| crystal | symmetry | case | theory | remark | electron effective mass [mₑ] |
|---|---|---|---|---|---|
| GaAl5PSb4As | Pm | +0.75% isotropic strain within the (100) plane | DFT (PBE) | - | 0.10 |
| ordered W0.5Mo0.5S2 | R3m | - | PBE+D3(BJ) | - | 0.59 |
| GeSi5C6 | P3m1 | 4 GPa | DFT (PBE) | doubtful: the differences between the cells may be largely numerical noise or rounding | 0.44 |
| super-tetragonal bismuth iron oxide | - | -0.8% isotropic strain within the (001) plane | mBJ | - | 2.29 |
| Cu3VSe2S2 | Cmm2 | +2.4% biaxial strain in the (010) plane, other dimensions held | DFT (PBE) | doubtful | 1.70 |
| ordered Cd0.25Zn0.75Se | P-43m | at the lattice parameters of CdZn3S4 | GLLB-SC | - | 0.14 |
| ordered Ge0.5Si2.5N4 | Pm | -3% isotropic strain within the (001) plane | DFT (PBE) | doubtful | 0.80 |
| LiInBr4 | P3m1 | - | r2SCAN+D4 | doubtful: the gap is so narrow that the bands may be inverted | 0.43 |
| ScGaAl2O6 | R3 | - | PW91 | - | 0.48 |
| cubic double perovskite Sr2GaSbO6 | - | +2% isotropic strain within the (110) plane | DFT (PBE) | - | 0.18 |
| titanium orthosilicate | I4_1md | +1.5% biaxial strain in (100), no Poisson relaxation | DFT (PBEsol) | - | 1.95 |
| Cd2HgZnS4 | P3m1 | +1.6% biaxial strain in the (0001) plane | PBE+D3(BJ) | - | 0.09 |
| ordered Hf0.75Zr0.25O2 | Amm2 | - | DFT (r2SCAN) | - | 0.95 |
| Pb3ZrTi2O9 (lead zirconium titanium oxide) | P4mm | +3% isotropic strain within the (001) plane | DFT (PBEsol) | - | 0.86 |
| Li6BiAs (lithium bismuth arsenide) | P4/mmm | - | DFT (LDA) | - | 0.36 |
| Ba2H3NO6 | P-62m | - | PBE+D4 | - | 3.89 |
| CdSnGe2O7 | C2 | -2% uniaxial strain along [100] | DFT (r2SCAN) | - | 0.27 |
| ordered Mg0.5Zn0.5O | P-4m2 | -2.4% isotropic strain within the (110) plane | WC | - | 0.26 |
| LaScB2Se6 | R-3 | - | DFT (PBEsol) | - | 0.92 |
| RbLiSn2Cl6 (rubidium lithium tin chloride) | P4/mmm | 3 GPa | RPBE | - | 0.18 |
| LaPb2NbO6 (lanthanum lead niobium oxide) | Pmm2 | - | DFT (LDA) | - | 0.40 |
| ordered MoSe0.5S1.5 | - | 2D form | GFN1-xTB (tight binding) | - | 0.55 |
| InScO3 (indium scandium oxide) | P3m1 | - | PBE+D3(BJ) | - | 0.29 |
| NaAlTe2 | I4/mcm | - | DFT (PBE) | - | 0.28 |
| Zn2NiO3 (zinc nickel oxide) | P-3m1 | - | DFT (r2SCAN) | - | 0.25 |
| In2BAlN4 | I-4 | +2% isotropic strain within the (001) plane | PBEsol+D3 | - | 0.21 |
| caesium auride | Pm-3m | at the lattice parameters of RbAu | DFT (PBEsol) | - | 0.18 |
| ordered In0.5Al0.5N | P3m1 | at the lattice parameters of GaAlN2 | DFT (r2SCAN) | - | 0.24 |
| MgZn2O3 (magnesium zinc oxide) | Cmc2_1 | -3% isotropic strain within the (001) plane | DFT (PBE) | - | 0.23 |
| Mg2PtO4 (magnesium platinum oxide) | Imma | -0.75% uniaxial deformation along [001] | DFT (LDA) | - | 0.71 |
| SnPtS2Se2 | P2/m | - | PBE+D3(BJ) | doubtful: the gap is so narrow that the bands may be inverted | 0.63 |
| Bi2CrO6 (bismuth chromium oxide) | I-42m | - | DFT (PBE) | doubtful | 1.33 |